Computed values

Compound & System & Method & Remark & Result \\
\hline
Zr_W–H_ad defect pair in a free-standing trigonal-prismatic (2H) WS2 monolayer & - & hybrid DFT (HSE06) & the same atoms are lower as another defect; the spin is unsure; such sites, shapes and spins missed their lab check & M_tot (spin only, q = +1) 2 μ_B \\
V_O with 2 added H near the a-SiO2/a-InGaZnO4 interface & 2.2 Å into the amorphous InGaZnO4 from interface 1 & hybrid DFT (HSE06) & one site in one model; the passivant doesn't stay bonded at the defect & total spin moment in charge state +2 0.00 μ_B \\